Simulation summary

| crystal | symmetry | case | theory | lowest optical phonon frequency at Γ (imaginary shown as negative) [cm-1] |
|---|---|---|---|---|
| Sr4Sb2O | I4mm | +2.4% biaxial strain in the (001) plane, other dimensions held | DFT (PBEsol) | 61.42 |
| Sr2HgMoO6 | I4/m | - | SevenNet-0 (machine-learned potential) | -112.8 |
| Ir2CuAl | Fm-3m | - | DFT (r2SCAN) | 138.4 |
| FeRhPt4 | Amm2 | - | DFT (PBEsol) | 82.54 |